Calculated properties

[r2SCAN+rVV10] monoclinic V3S4 (C2/m): highest magnetic moment on any atom = 1.81 μ_B, saturation magnetization = 0.00 T, magnitude of the spin polarisation P at the Fermi energy = 0.0 %, energy change from FM to the most stable non-FM ordering = -118 meV per magnetic atom
[PBE] Au4In (I4/m): average volume per atom = 18.7 A^3/atom
[r2SCANh] trigonal CsNaMoO4 (P3): average volume per atom = 18.8 A^3/atom
[PBE] orthorhombic Be2PN3 (Cmc2_1): calculated VBM–CBM gap = 4.90 eV